{"formula": "m-ZrO2", "case": "(La_Zr–Vac_O) defect complex, charge 0, spin 1/2, on the O site with 3 Zr at a mean 2.09 Å, about C1 symmetry, nucleus: Zr with 7 O at 2.04 to 2.29 Å, 3.46 Å from the atom with the most spin", "xc": "DD-PBE0 on HSE06 geometries", "Voronoi spin population of the atom [electrons]": 0.005}
{"formula": "HfO2", "sg": "#29", "case": "(C_O–Zr_Hf) defect complex, charge +1, spin 1/2, on the O site with 4 Hf at a mean 2.18 Å, about C1 symmetry, nucleus: Hf with 7 O at 2.03 to 2.25 Å, 4.51 Å from the atom with the most spin", "xc": "r2SCAN on HSE06 geometries", "remark": "the electron may be partly the host's own", "Voronoi spin population of the atom [electrons]": 0.005}
{"formula": "3C-SiC", "sg": "F-43m", "case": "Ga on Si's site, 3C polytype, charge 0, spin 1/2, about C3v symmetry, nucleus: Si with 4 C at 1.86 to 1.90 Å, 1.86 Å from the atom with the most spin, mean of 3 alike", "xc": "r2SCAN on HSE06 geometries", "Voronoi spin population of the atom [electrons]": 0.002}
{"formula": "C", "sg": "#227", "case": "Os_C, charge +1, spin 1/2, about D2d symmetry, nucleus: Os with 12 C at 1.83 to 2.59 Å, part of the defect and with the most spin", "xc": "HSE06", "Voronoi spin population of the atom [electrons]": 0.727, "PAW-sphere s spin population of the atom [electrons]": 0.071, "site-projected net spin of p character (PAW sphere) [electrons]": 0.003, "d contribution to the site's PAW-sphere spin magnetisation [electrons]": 0.742, "N_f↑ − N_f↓ in the atom's PAW sphere [electrons]": -0.007}
{"formula": "diamond cubic Si", "sg": "Fd-3m", "case": "Au on Si's site next to Se on Si's site, charge 0, spin 1/2, about Cs symmetry, nucleus: Si with 4 Si at 2.36 to 2.37 Å, 5.9 Å from the atom with the most spin, mean of 2 alike", "xc": "DD-PBE0 on HSE06 geometries", "remark": "sensitive to the k-mesh", "Voronoi spin population of the atom [electrons]": 0.036}
{"formula": "3C-GaP", "case": "(Si_Ga–H_i) defect complex, charge +1, spin 1/2, about C3v symmetry, nucleus: Ga with 4 P at 2.34 to 2.37 Å, 6.49 Å from the atom with the most spin, mean of 3 alike", "xc": "PBEsol on HSE06 geometries", "remark": "this charge is never the stable one", "Voronoi spin population of the atom [electrons]": 0.015}
{"formula": "zinc-blende GaAs", "case": "(Sn_Ga–Vac_Ga) defect complex, charge -1, spin 1/2, about C1 symmetry, nucleus: Ga with 4 As at 2.45 to 2.48 Å, 2.45 Å from the atom with the most spin", "xc": "r2SCAN on HSE06 geometries", "remark": "probably depends on the cell's size; sensitive to the k-mesh", "Voronoi spin population of the atom [electrons]": 0.009}
{"formula": "h-BN", "sg": "#194", "case": "(Al_B–Si_B) defect complex, at the measured lattice, charge 0, spin 1/2, about C1 symmetry, nucleus: Si with 3 N at 1.68 to 1.71 Å, part of the defect and with the most spin", "xc": "HSE06", "Voronoi spin population of the atom [electrons]": 0.585, "PAW-sphere s spin population of the atom [electrons]": 0.085, "site-projected net spin of p character (PAW sphere) [electrons]": 0.170, "d contribution to the site's PAW-sphere spin magnetisation [electrons]": 0.015}
{"formula": "wurtzite AlN", "sg": "#186", "case": "(S_N–Ti_Al) defect complex, charge +1, spin 1/2, about Cs symmetry, nucleus: Al with 4 N at 1.85 to 1.94 Å, 2.72 Å from the atom with the most spin", "xc": "HSE06", "Voronoi spin population of the atom [electrons]": 0.006}
{"formula": "hexagonal La2O3", "sg": "P-3m1", "case": "Si on La's site, charge 0, spin 1/2, about Cs symmetry, nucleus: La with 7 O at 2.35 to 2.74 Å, 8.64 Å from the atom with the most spin", "xc": "PBEsol on HSE06 geometries", "remark": "this charge is never the stable one; probably depends on the cell's size", "Voronoi spin population of the atom [electrons]": 0.005}
{"formula": "cubic Y2O3", "case": "(Ge_Y–N_O) defect complex, charge +3, spin 1/2, on the Y site with 6 O at a mean 2.28 Å, about C1 symmetry, nucleus: Y with 5 O at 2.16 to 2.28 Å, 3.27 Å from the atom with the most spin", "xc": "r2SCAN on HSE06 geometries", "Voronoi spin population of the atom [electrons]": 0.003}
{"formula": "zinc-blende Si0.5Ge0.5", "case": "Hg_Si, an ordered alloy, charge +1, spin 3/2, about Td symmetry, nucleus: Ge with 4 Si at 2.40 Å, 6.08 Å from the atom with the most spin, mean of 12 alike", "xc": "PBEsol on HSE06 geometries", "remark": "the ground state is unsure; probably depends on the cell's size; sensitive to the k-mesh", "Voronoi spin population of the atom [electrons]": 0.030}
{"formula": "diamond-cubic Ge", "sg": "Fd-3m", "case": "Mo on Ge's site, at the measured lattice, charge 0, spin 1, about Td symmetry, nucleus: Ge with 4 Ge at 2.45 Å, 4.03 Å from the atom with the most spin, mean of 12 alike", "xc": "r2SCAN on HSE06 geometries", "Voronoi spin population of the atom [electrons]": 0.014}
{"formula": "wurtzite GaN", "sg": "#186", "case": "(Mn_Ga–Sc_Ga) defect complex, charge +2, spin 1, about Cs symmetry, nucleus: Sc with 4 N at 2.04 to 2.14 Å, part of the defect, 3.18 Å from the atom with the most spin", "xc": "DD-PBE0 on HSE06 geometries", "Voronoi spin population of the atom [electrons]": 0.010}
{"formula": "zinc-blende InP", "sg": "#216", "case": "(N_P–Vac_P) defect complex, charge 0, spin 1/2, about C1 symmetry, nucleus: P with 4 In at 2.54 to 2.58 Å, 6.64 Å from the atom with the most spin", "xc": "PBEsol on HSE06 geometries", "remark": "this charge is never the stable one", "Voronoi spin population of the atom [electrons]": 0.022}
{"formula": "rutile SnO2", "case": "Sc_Sn, charge 0, spin 1/2, about Cs symmetry, nucleus: Sn with 6 O at 2.00 to 2.16 Å, 2.16 Å from the atom with the most spin", "xc": "HSE06", "Voronoi spin population of the atom [electrons]": -0.006, "PAW-sphere s spin population of the atom [electrons]": -0.003, "site-projected net spin of p character (PAW sphere) [electrons]": -0.006, "d contribution to the site's PAW-sphere spin magnetisation [electrons]": -0.003, "N_f↑ − N_f↓ in the atom's PAW sphere [electrons]": 0.001}